{"formula": "SiO2", "sg": "Cc", "case": "(010) surface, 13.2 Å film", "xc": "PBE", "ionization energy [eV]": 6.57, "lab value": "SiO2 (amorphous): ionisation energy = 9.4 eV"}
{"formula": "TiSiC2", "sg": "R3m", "case": "(11-20) surface, 7.9 Å film", "xc": "HSE06", "ionization energy [eV]": 4.68}
{"formula": "CoNiSi4", "sg": "R-3m", "case": "Ni_i^{0} defect, 24 atoms/cell", "xc": "PBE", "remark": "doubtful: the average over energy may be far from the value at the Fermi level itself, and can even change the other way", "density of states N(E) averaged over approximately E_F ± 0.4 eV [states/eV per atom]": 0.212}
{"formula": "(100)-oriented Co2HfSi2 surface", "sg": "I4/mmm", "case": "3.7-Å-thick slab", "xc": "RPBE", "density of states N(E) averaged over approximately E_F ± 0.2 eV [states/eV per atom]": 0.810}
{"formula": "SnGe2SiO8", "sg": "C2", "xc": "MACE-MPA-0 (machine-learned potential)", "V/N [Å³ per atom]": 16.9}
{"formula": "(001)-oriented Ru2Al3 surface", "sg": "I4/mmm", "case": "21.4-Å-thick slab", "xc": "PBE", "remark": "doubtful", "density of states N(E) averaged over approximately E_F ± 0.2 eV [states/eV per atom]": 0.229}
{"formula": "(001)-oriented Ti2NbN3 surface", "sg": "I4/mmm", "case": "19.2-Å-thick slab", "xc": "PET-OMAD-S (machine-learned potential)", "specific surface energy [J/m2]": 1.32}
{"formula": "(110)-oriented Mn2PdNi surface", "sg": "P4/mmm", "case": "8.1-Å-thick slab", "xc": "PBEsol", "density of states N(E) averaged over approximately E_F ± 0.2 eV [states/eV per atom]": 0.569, "degree of spin polarisation around E_F [%]": -20.70, "largest atomic spin magnetic moment [μB]": 3.757}
{"formula": "SnSi4C5", "sg": "R3m", "case": "neutral C interstitial, 30-atom cell, from the pure elements", "xc": "vdW-DF2", "remark": "doubtful: it includes the strain energy of another functional's geometry", "formation energy [eV]": 5.80}
{"formula": "Ti2Se3Te", "sg": "P3m1", "case": "As_Se defect (site 3 of 3), sublattice concentration 1/12", "xc": "PET-OMat-S (machine-learned potential)", "remark": "doubtful: it includes the strain energy of another functional's geometry", "substitution energy [eV]": 1.09}
{"formula": "(010)-oriented ZrTa surface", "sg": "Cmmm", "case": "14.3-Å-thick slab", "xc": "PBE", "remark": "doubtful: it includes the strain energy of another functional's geometry", "specific surface energy [J/m2]": 1.53}
{"formula": "(100)-oriented Rb2PdTe2 surface", "sg": "Immm", "case": "6.0-Å-thick slab", "xc": "optB88-vdW", "vacuum work function [eV]": 3.16}
{"formula": "(010)-oriented Ta2NbC3 surface", "sg": "Immm", "case": "6.7-Å-thick slab", "xc": "PBEsol", "specific surface energy [J/m2]": 1.79}
{"formula": "MnO", "case": "(110) film, about 9 Å thick, with Co for the outermost Mn", "xc": "PBEsol", "net magnetization [Bohr magnetons per atom]": 1.86}
{"formula": "In", "sg": "Im-3m", "xc": "LDA", "density of states N(E) averaged over approximately E_F ± 0.2 eV [states/eV per atom]": 0.451, "Fermi-surface average of v_F [10⁵ m/s]": 15.04}
{"formula": "(010)-oriented GeSc2Se2Te2 surface", "sg": "Imm2", "case": "5.7-Å-thick slab", "xc": "PBE", "ionization energy [eV]": 4.94}
{"formula": "(110)-oriented chalcopyrite zinc tin antimonide surface", "case": "6.7-Å-thick slab", "xc": "HSE06", "calculated smallest valence-to-conduction band gap at the same k-point [eV]": 0.746, "lab value": "bulk ZnSnSb2 (chalcopyrite, I-42d): band gap = 0.4 eV (298 K)"}
{"formula": "Li2Mg3As2Se", "sg": "P4/mmm", "case": "P substituting for Se, 1 in 4", "xc": "PBEsol", "density of states N(E) averaged over approximately E_F ± 0.4 eV [states/eV per atom]": 0.251}
{"formula": "(010)-oriented SnSiO4 surface", "sg": "Pc", "case": "10.7-Å-thick slab", "xc": "r2SCAN", "remark": "doubtful: it includes the strain energy of another functional's geometry", "specific surface energy [J/m2]": 0.84}
{"formula": "FeCu3", "sg": "P4/mmm", "case": "(110) surface, 7.2 Å film", "xc": "PBE", "specific surface energy [J/m2]": 1.64}
{"formula": "Mg3ZnF8", "sg": "Pmmm", "case": "V_Mg^{0} defect (site 3 of 3), 36 atoms/cell", "xc": "PBE", "mean outward NN displacement Δr around the defect [angstrom]": 0.173, "maximum host-atom displacement Δr_max [angstrom]": 0.195}
{"formula": "HfPdSi", "sg": "Pnma", "case": "(001) surface, 11.3 Å film", "xc": "PBEsol", "mean NN distance [angstrom]": 2.547, "film thickness (nucleus to nucleus) [angstrom]": 9.865, "minimum atomic pair distance r_min [angstrom]": 2.437}
{"formula": "Ta4Fe4Bi3Sb", "sg": "P-43m", "xc": "MACE-MPA-0 (machine-learned potential)", "S-wave velocity of the polycrystalline material [km s⁻¹]": 1.905, "elastic Debye temperature θ_D [K]": 245.8}
{"formula": "(11-20)-oriented RuIr surface", "sg": "P-6m2", "case": "8.1-Å-thick slab", "xc": "PBE", "vacuum work function [eV]": 4.83}